{"compound": "one adsorbed In atom on an W(211) substrate", "method": "DFT (PBEsol)", "adatom–W bond length (shortest) at the most stable site [Å]": 2.85, "adsorption height at the most stable site, measured from the clean surface's topmost atom [Å]": 1.54, "QTAIM (Bader) charge at the minimum-energy site [e]": 0.01, "magnitude of the adatom's Hirshfeld magnetic moment (spin only) at the lowest-energy site [μB]": 0.00}
{"compound": "H diffusion along the (21-31) twin boundary in hcp Ru", "method": "DFT (PBEsol)", "remark": "the same calculation in r2SCAN missed its lab check", "energy of substitutional H relative to the lowest-energy H configuration there [eV]": 1.43, "interstitial hydrogen energy relative to the most stable hydrogen state there [eV]": 0.00}